Simulation summary

W4O4(PO4)5 [Cc, No. 9] | r²SCAN+U | net μ_spin (SOC): 0.98 μB per formula unit
La3RhSn [Amm2] | DFT (r2SCAN) | net μ_spin (SOC): 0.23 μB per formula unit
HfCo2Sn2 [Pmmn, No. 59] | DFT (r2SCAN) | net μ_spin (SOC): 0.69 μB per formula unit
Tl6Mn3Br14 [P1, No. 1] | r²SCAN+U+rVV10 | net μ_spin (SOC): 5.00 μB per formula unit